- monoclinic HfO2 (space group P21/c), pair made of lutetium incorporated on the hafnium sublattice and fluorine incorporated on the oxygen sublattice (Lu_{Hf}–F_{O}), global-minimum configuration found for each charge state: HSEsol (remark: not checked against measurements) relaxation volume (charge +1, Fermi level at the valence band top) 3.2 Å³, relaxation volume (charge +1, Fermi level at the conduction band bottom) 5.1 Å³
- thermal ALD of Ni on Ni(111) from Ni(CH2CHCH2)Cp, then CH3CH(CH3)OH, doses: 10 Pa for 2 s then 100 Pa for 10 s, with 5 s purges: a mean-field microkinetic model on r2SCAN+rVV10//rev-vdW-DF2 (worse than guessing on published processes) (remark: this model missed its lab check; the model has no sink for the precursor's carbon, so any that stays limits growth; no growth of Ni, with solid C favoured; that may be false, as this functional puts deposition too far uphill) net Ni growth per cycle (100 °C) 0.00 atoms/nm², net Ni growth per cycle (200 °C) 0.00 atoms/nm², net Ni growth per cycle (300 °C) 0.00 atoms/nm², net Ni growth per cycle (400 °C) 0.0054 atoms/nm²
- the reaction AlH(CH3)2* → Al(CH3)2* + H* on Al/Ni-terminated NiAl(110) precovered with 2.4 acac per nm², 1.64 nm² cell, acac: acetylacetonate: harmonic transition-state theory on RPBE//rev-vdW-DF2 (remark: an adsorbed state may be short-lived) log10 of the forward rate constant in s⁻¹ (200 °C) 13.0, log10 of the forward rate constant in s⁻¹ (300 °C) 13.1, log10 of the forward rate constant in s⁻¹ (400 °C) 13.1
- Si(100)-(2×1), with one F on each dimer atom, etch step (*Ge)(*Si)(*SiF)SiF + F(g) → Si-F-Si, with the radical bridging the two atoms whose bond has parted (F• breaking the Si-Si dimer bond; Ge in place of one of the site's Si neighbours), 1.18 nm² cell: rev-vdW-DF2//r2SCAN+rVV10 (remark: not checked against measurements; its electronic state is in doubt) reaction energy (from the separated reactants to the product) -3.98 eV
- a-InZnO (In:Zn = 5:1), metal with a share of the trapped electrons at an O vacancy holding one H (charge -1; with two electrons trapped on metals): LAK ΔSCF on r2SCAN geometries (remark: not checked against measurements; a learned potential made the glass; without the cell's charged background, about 0.2 eV higher per unit of positive charge; most sites may ionize in a larger cell; some sites aren't minima in HSE06; most sites are probably less stable than at charge +1) core-level In 3d binding-energy shift (relative to its element's mean in the defect-free film, mean over 21 sites where that is In) -0.33 eV, core-level In 3d binding-energy shift (relative to its element's mean in the defect-free film, lowest of 21 sites where that is In) -0.77 eV, core-level In 3d binding-energy shift (relative to its element's mean in the defect-free film, highest of 21 sites where that is In) 0.15 eV, core-level In 3d binding-energy shift (relative to its element's mean in the defect-free film, mean over the 5 sites where it's bonded to 3 O) -0.23 eV, core-level In 3d binding-energy shift (relative to its element's mean in the defect-free film, mean over the 12 sites where it's bonded to 4 O) -0.36 eV
- a-InZnO (In:Zn = 2:1), O atom (bonded to 3 In and 1 Zn at 2.05 to 2.34 Å), pristine, quenched model 8: LAK on r2SCAN geometries (remark: such values missed their lab check; a learned potential made the glass) quadrupole coupling C_Q of ¹⁷O -3.30 MHz
- intermediate in the gas-phase ligand metathesis In(C2H5)2F + Zn(C2H5)2 → In(C2H5)3 + Zn(C2H5)F, in the singlet state, with the new bonds and those yet to be cleaved: ωB97X-D3(BJ) entropy at 298 K and 1 bar relative to the separated reactants -199.0 J/(mol K), total Hirshfeld charge on the first reactant's atoms -0.06 e
- InGaZnO4 (space group P2/m), N on O's site next to Sn on Ga's site, with its cations ordered, on the O site with 2 Ga + 2 Zn neighbours at a mean 2.03 Å, net spin 1 μB at charge +3 and 0 μB at charge +2: DD-r2SCAN (remark: one charge is never the lowest (negative U); the pair isn't bound at some charges) mass-weighted displacement ΔQ between the charge states (+3/+2) 3.33 amu^½ Å, largest displacement of an atom between the charge states (+3/+2) 0.26 Å
- the gas-phase reaction Rh(Me-amd)(CO)2 + NH3 → Rh(NH2)(CO)2 + HMe-amd, Me-amd: N,N'-dimethylacetamidinato: transition-state theory on ωB97M-V//PBE0-D3(BJ) (remark: not checked against measurements; the saddle lies below the separated products; the reactants first form a complex; the barrier from the reactants' complex may be much higher) log10 of the rate per molecule in s⁻¹ under 100 Pa of the co-reactant (400 °C) -1.2
- wurtzite AlN co-doped with Ca (8.33% of cation sites) and Ti (8.33% of cation sites), (0001) thin film, +3% epitaxial strain, one Al40Ca4Ti4N48 SQS supercell, lowest unconstrained path found for ferroelectric switching of 48 f.u.: r2SCAN meta-GGA (remark: not checked against measurements) switching barrier 58.7 meV per formula unit
- orthorhombic ZrSi2 (space group Cmcm), cobalt diffusing by the vacancy mechanism, replacing Si, paired with a vacancy on the Si sublattice, axis lengths c < a < b: optB86b-vdW on r2SCAN geometries (remark: the same calculation in r2SCAN missed its lab check) activation energy of diffusion at a fixed vacancy concentration 1.25 eV
- InN (space group P6_3mc) doped with 8.9×10²⁰ cm⁻³ of S replacing 2.78% of the N atoms, ordered doping, neutral 3m-symmetry centers, lattice parameters constrained to those of the undoped r2SCAN crystal: r2SCAN meta-GGA (remark: not checked against measurements) mean nearest-neighbor distance of S 2.484 Å, shortest nearest-neighbor distance of S 2.476 Å, longest nearest-neighbor distance of S 2.510 Å, displacement of S from the lattice site 0.04 Å, mean nearest-neighbor distance of the replaced atom in the undoped host 2.163 Å
- gaseous Cu(CH3CH(CH3)O)(acac), acac: acetylacetonate: ωB97M-V//ωB97X-D3(BJ) ground-state spin multiplicity 2
- InMe3 adsorbed on bare monoclinic ZrO2(001), not dissociated, surface concentration 0.93E14 cm-2: r2SCAN+rVV10 (remark: not checked against measurements; the surface is metastable, as it has a lower form) adsorption energy (negative if bound) -1.56 eV
- MFM capacitor at V = 0 (film: Pca21 Hf0.5Zr0.5O2 (001), both electrodes: TiN (111) with Ti termination), 8 cation planes thick, ordered alloy, rock-salt TiN strained to fit the film, abrupt single-domain model, polarization counted from cubic fluorite, with W in place of the metal of the electrode's first plane at its top interface: RPBE on r2SCAN+rVV10 geometries (remark: not checked against measurements) difference between the polarities in the two interfaces' mean electron barrier (polarized up minus down) 0.39 eV, energy difference between the polarities (polarized up minus down) -1.59 J/m²
- elementary step CH3CH2OH* → CH3CH2O* + H* on O-covered Ru(0001) with 9.8 preadsorbed O atoms per nm², surface cell area 1.02 nm²: harmonic transition-state theory on r2SCAN+rVV10//rev-vdW-DF2 (remark: the same calculation in rev-vdW-DF2 missed its lab check on clean surfaces' barriers; any barrier to entering the layer is left out) log10 of the reaction probability per collision from the gas (300 °C, if the layer doesn't block it) -1.8